First-principles data

crystal; symmetry; method; result
La3MgO; Imm2; r2SCAN+rVV10; "ε2^inter(0.5 eV) 51; ε2^inter(0.75 eV) 34; ε2^inter(1 eV) 36; ε2^inter(1.25 eV) 30; ε2^inter(1.5 eV) 22; ε2^inter(2 eV) 16"
Ru₅Hf₂B₄; Pbam; DFT-r2SCAN; "ε2^inter(0.5 eV) 21; ε2^inter(0.75 eV) 20; ε2^inter(1 eV) 19; ε2^inter(1.25 eV) 18; ε2^inter(1.5 eV) 17; ε2^inter(2 eV) 20"
BiIn₄Te₂; C2/m; r2SCAN+rVV10; "ε2^inter(0.5 eV) 51; ε2^inter(0.75 eV) 38; ε2^inter(1 eV) 27; ε2^inter(1.25 eV) 23; ε2^inter(1.5 eV) 19; ε2^inter(2 eV) 15"
ZnSc₄C₂Sb; P6̄m2; DFT-r2SCAN; "ε2^inter(3 eV) 9.3; ε2^inter(5 eV) 6.2"
Ru₂CaSb₃; Cmcm; DFT-r2SCAN; "ε2^inter(0.5 eV) 32; ε2^inter(0.75 eV) 22; ε2^inter(1 eV) 12; ε2^inter(1.25 eV) 14; ε2^inter(1.5 eV) 15; ε2^inter(2 eV) 17"
BiAu₃Ca₂; P6/mmm; DFT-r2SCAN; "ε2^inter(3 eV) 13; ε2^inter(5 eV) 5.4"
AuCu₄Ca₂As₃; P4̄m2; DFT-r2SCAN; "ε2^inter(3 eV) 12; ε2^inter(5 eV) 6.8"
Mg2PdPt9; P4/mmm; DFT-r2SCAN; "ε2^inter(0.5 eV) 133; ε2^inter(0.75 eV) 97; ε2^inter(1 eV) 66; ε2^inter(1.25 eV) 46; ε2^inter(1.5 eV) 32; ε2^inter(2 eV) 22"
YCa₂S₃; Immm; DFT-r2SCAN; "ε2^inter(3 eV) 0.31; ε2^inter(5 eV) 4.2"
Ga₅Cu₂Y; Immm; DFT-r2SCAN; "ε2^inter(3 eV) 17; ε2^inter(5 eV) 6.5"
SnAl₂Pd₈; C2/m; DFT-r2SCAN; "ε2^inter(3 eV) 9.3; ε2^inter(5 eV) 5.7"
Ta4ZnGeC2; P-6m2; DFT-r2SCAN; "ε2^inter(0.5 eV) 70; ε2^inter(0.75 eV) 58; ε2^inter(1 eV) 44; ε2^inter(1.25 eV) 33; ε2^inter(1.5 eV) 30; ε2^inter(2 eV) 17"
AuPdW; P4/nmm; DFT-r2SCAN; "ε2^inter(3 eV) 17; ε2^inter(5 eV) 8.9"
Ga₆RhNiBa₂; R3̄m; DFT-r2SCAN; "ε2^inter(0.5 eV) 39; ε2^inter(0.75 eV) 50; ε2^inter(1 eV) 35; ε2^inter(1.25 eV) 34; ε2^inter(1.5 eV) 29; ε2^inter(2 eV) 25"
Ga₅Ba₂Ge₃; Ibam; DFT-r2SCAN; "ε2^inter(3 eV) 20; ε2^inter(5 eV) 6.5"
Bi₂La₆ON; Fm3̄m; r2SCAN+rVV10; "ε2^inter(0.5 eV) 39; ε2^inter(0.75 eV) 27; ε2^inter(1 eV) 18; ε2^inter(1.25 eV) 17; ε2^inter(1.5 eV) 9.6; ε2^inter(2 eV) 7.6"
Zr3PdPt2In2Al; Amm2; DFT-r2SCAN; "ε2^inter(0.5 eV) 12; ε2^inter(0.75 eV) 24; ε2^inter(1 eV) 32; ε2^inter(1.25 eV) 25; ε2^inter(1.5 eV) 25; ε2^inter(2 eV) 32"
LaMgAu4In2; R-3m; DFT-r2SCAN; "ε2^inter(3 eV) 10; ε2^inter(5 eV) 5.2"
GaIrRhNb; I4̄m2; DFT-r2SCAN; "ε2^inter(3 eV) 28; ε2^inter(5 eV) 13"
Cu2AuGa; Pmmn; DFT-r2SCAN; "ε2^inter(3 eV) 11; ε2^inter(5 eV) 5.9"
CaCu6As4; I4/mmm; DFT-r2SCAN; "ε2^inter(3 eV) 11; ε2^inter(5 eV) 7.4"
ZnBiSr₂O₅; Cmc2₁; DFT-r2SCAN; "ε2^inter(0.5 eV) 0.01; ε2^inter(0.75 eV) 0.00; ε2^inter(1 eV) 0.00; ε2^inter(1.25 eV) 0.01; ε2^inter(1.5 eV) 0.36; ε2^inter(2 eV) 1.4"
Y4GaC2Bi; P-6m2; DFT-r2SCAN; "ε2^inter(0.5 eV) 11; ε2^inter(0.75 eV) 12; ε2^inter(1 eV) 14; ε2^inter(1.25 eV) 19; ε2^inter(1.5 eV) 16; ε2^inter(2 eV) 14"
Ho2Mo3Si4; P21/c; DFT-r2SCAN; "ε2^inter(3 eV) 16; ε2^inter(5 eV) 10"
PtAm; Cmcm; DFT-r2SCAN; "ε2^inter(0.5 eV) 46; ε2^inter(0.75 eV) 30; ε2^inter(1 eV) 25; ε2^inter(1.25 eV) 23; ε2^inter(1.5 eV) 21; ε2^inter(2 eV) 17"
In₂Mg₄Y; P4₂/mnm; DFT-r2SCAN; "ε2^inter(0.5 eV) 72; ε2^inter(0.75 eV) 49; ε2^inter(1 eV) 36; ε2^inter(1.25 eV) 30; ε2^inter(1.5 eV) 30; ε2^inter(2 eV) 24"
Al₃AgCu₄La₂; P4̄m2; DFT-r2SCAN; "ε2^inter(0.5 eV) 92; ε2^inter(0.75 eV) 49; ε2^inter(1 eV) 33; ε2^inter(1.25 eV) 27; ε2^inter(1.5 eV) 17; ε2^inter(2 eV) 13"
Pt₂Ir₃Rh₂; Cmmm; DFT-r2SCAN; "ε2^inter(0.5 eV) 233; ε2^inter(0.75 eV) 134; ε2^inter(1 eV) 92; ε2^inter(1.25 eV) 72; ε2^inter(1.5 eV) 54; ε2^inter(2 eV) 34"
Pd₅Ge; C2/m; DFT-r2SCAN; "ε2^inter(3 eV) 11; ε2^inter(5 eV) 5.7"
ZnPtNb₂; Pmmm; DFT-r2SCAN; "ε2^inter(3 eV) 19; ε2^inter(5 eV) 9.3"
Fr3AuPo; P63/m; r2SCAN+rVV10; "ε2^inter(3 eV) 3.0; ε2^inter(5 eV) 3.3"
Y2TiIr4Si3; P-4m2; DFT-r2SCAN; "ε2^inter(3 eV) 16; ε2^inter(5 eV) 10"